formula; symmetry; case; method; remark; result
RhCl* + H* -> Rh* + HCl* on rhodium(111); -; -; harmonic transition-state theory on RPBE//rev-vdW-DF2; only an estimate, as no saddle converged; "base-10 logarithm of the per-site forward rate constant in s⁻¹ at 200 °C and unit coverages 0.1; base-10 logarithm of the per-site forward rate constant in s⁻¹ at 300 °C and unit coverages 2.8; base-10 logarithm of the per-site forward rate constant in s⁻¹ at 400 °C and unit coverages 4.5; 300 °C reverse rate constant per site at unit coverages, log10(k/s⁻¹) 13.1"
aqueous equilibrium [CrO2Cl(OH)] + Cl⁻ + H2O + H⁺ ⇌ [CrO2Cl2(H2O)2]; -; -; DLPNO-CCSD(T)/CBS//B3LYP-D4 plus ωB97M-V/SMD solvation with no outer waters and a literature proton hydration energy; "not checked against measurements, and ωB97M-V/SMD's mean absolute error on binding constants is 8.1 log units; a large T1 diagnostic"; common logarithm of the reaction equilibrium constant at 25 °C 3.2
(110) surface of rock salt (Fm-3m) MgO; -; bare, lowest termination found; r²SCAN+rVV10; not checked against measurements; surface energy 2.70 J/m²
cubic ZnSe (zinc monoselenide); F-43m; vacancy-type Frank partial dislocation, b = 1/3⟨111⟩, line direction ⟨110⟩, stacking fault on (111), lowest-energy core structure found, dislocation dipole array with core separation 17 Å; HSE06 on r²SCAN geometries; "not checked against measurements; a split core, whose energy depends on the cell"; total energy per unit length of dislocation line, E_core + E_el + E_SF, Se/Zn core average 0.834 eV/Å
pseudomorphic Zn on Au(111); -; 3 monolayers; r²SCAN+rVV10; -; "work function (WF) 4.54 eV; shortest distance between the first layer and substrate Au atoms 2.68 Å; average Bader charge of the first-layer atoms 0.26 e; absolute Hirshfeld spin moment per atom of the top layer 0.00 μB"
supported Au cluster of 2 atoms on α-SiO2(101) (cristobalite) with 4.9 single SiOH/nm²; -; lowest-lying isomer found, unreacted with the support; r²SCAN+rVV10; this method missed its lab check; "per-atom dissociation energy of the supported cluster into isolated adatoms 1.37 eV; energy to remove one atom from the cluster as an isolated adatom 2.75 eV; formation energy per atom with respect to bulk metal 1.90 eV; per-atom atomization energy of the supported cluster, to free atoms and the bare surface 1.92 eV"
Zr at the Cu Σ11 (113) symmetric tilt GB with [1-10] tilt axis (fcc); -; area per solute atom of 0.85 nm²; RPBE; only its sign in r2SCAN was checked against measurements; Rice-Wang change in cleavage work per impurity atom (negative when embrittling), impurity left in place on cleavage 0.59 eV
pair of neutral N and V atoms in vacuum; -; pair energy minus the sum of the isolated-atom energies, lowest state found; scalar-relativistic Hartree-Fock; not checked against measurements; "two-body interaction energy at 0.8 Å separation 63.14 eV; two-body interaction energy at 0.9 Å separation 34.88 eV; two-body interaction energy at 1 Å separation 19.40 eV; two-body interaction energy at 1.1 Å separation 10.68 eV; two-body interaction energy at 1.2 Å separation 5.743 eV; two-body interaction energy at 1.3 Å separation 3.094 eV"
hydroxylated β-Ga2O3(010), with 5.8 terminal OH and 5.8 bridging OH per nm²; -; "reaction O-H* + O-GaMe2* → (O)2GaMe* + CH4 (later ligand exchange; following O-H* + GaMe3 → O-GaMe2* + CH4; the grafted Ga is bonded to one O and one OH of the surface), 1.37 nm² cell"; rev-vdW-DF2//r²SCAN+rVV10; not checked against measurements; "net reaction energy to the desorbed, separated products -0.26 eV; reaction energy to infinitely separated products (best site among those sampled) -0.41 eV; ΔE_r to the adsorbed product state, prior to desorption -0.50 eV; desorption energy of the gas-phase product 0.24 eV"
clean (0001) surface of ruthenium; -; "reaction Hf(OtBu)4 → Hf(OtBu)3* + OtBu* (Hf(OtBu)4 = tetrakis(tert-butoxo)hafnium) at a full inhibitor layer of aniline (bound by aniline → C6H6N* + ½ H2; 1.9 per nm²), supercell area 1.57 nm², p_gas = 10 Pa"; transition-state theory on r²SCAN+rVV10; "not checked against measurements; the product can fall back, so it assumes a further step that takes 1 s; with estimated vibrations"; "log10 of the net rate per site in s⁻¹ at 150 °C, ignoring competing reactions -5.4; log10 of the net rate per site in s⁻¹ at 250 °C, ignoring competing reactions -7.7; log10 of the net rate per site in s⁻¹ at 350 °C, ignoring competing reactions -9.3"
the reaction CH3CH2CH3* → CH3CH2CH2* + H* on Al-terminated Al3Ta(110); -; -; harmonic transition-state theory on optB88-vdW//rev-vdW-DF2; the same calculation in rev-vdW-DF2 missed its lab check on barriers; "log10 k_fwd (s⁻¹) at 200 °C -4.4; log10 k_fwd (s⁻¹) at 300 °C -1.6; log10 k_fwd (s⁻¹) at 400 °C 0.3; 300 °C reverse rate constant per site at unit coverages, log10(k/s⁻¹) 3.1; common logarithm of the reaction probability per molecule striking the surface from the gas at 300 °C -13.7"
Ge dangling bond (backed by three O) with added H near the interface of nitrided GeO2 on Ge(001); -; within non-crystalline GeO2, 5.1 Å from interface no. 1; r²SCAN; "one site in one model; the defect moves or rebonds away from this site; a lower structure may be missing; not checked against measurements"; "binding energy (positive if bound) relative to interstitial H 5.1 Å into the amorphous GeO2 (Fermi level at the VBM of Ge) 1.26 eV; binding energy (positive if bound) relative to interstitial H 5.1 Å into the amorphous GeO2 (Fermi level at mid-gap of Ge) 1.45 eV"
Ir(C2H4)2(acac)/CH3CH(CH3)OH thermal ALD process for Ir on Ir(111); -; doses: 10 Pa for 2 s then 100 Pa for 10 s, with 5 s purges, acac: acetylacetonate; a mean-field microkinetic model on rev-vdW-DF2 (worse than guessing on published processes); "this model missed its lab check; the model has no sink for the precursor's carbon, so any that stays limits growth; no growth of Ir, with solid C favoured; that may be false, as this functional puts deposition too far uphill"; "net growth per cycle (GPC) of Ir at 200 °C 0.00 atoms/nm²; net growth per cycle (GPC) of Ir at 300 °C 0.068 atoms/nm²"
gaseous WH(CH3O)(CO)5; -; -; ωB97X-D3(BJ); -; electric dipole magnitude 1.17 D
hexagonal Ge3 Ti5; P63/mcm; structure optimized with r2SCAN; LAK; -; "Sharvin conductance per unit area through the (0001) plane 0.376 ×10¹⁵ S/m²; Sharvin conductance per unit area through the (10-10) plane 0.259 ×10¹⁵ S/m²; Sharvin conductance per unit area through the (11-20) plane 0.259 ×10¹⁵ S/m²; Sharvin conductance per unit area through the (10-11) plane 0.352 ×10¹⁵ S/m²"
gaseous HfCl4(NHMe2)⁺; -; doublet, in loosely held pieces, cation of: tetrachloro(dimethylamine)hafnium; ωB97X-D3(BJ); -; "charge on the Hf atom from Hirshfeld population analysis (HPA) 0.68 e; minimum Hirshfeld charge on a single Cl atom -0.16 e; highest Hirshfeld charge on any Cl atom -0.11 e; Hirshfeld spin density on Hf 0.00; minimum Hirshfeld spin population on any Cl atom 0.00; maximum Hirshfeld spin population ρ_s(Cl) 0.01"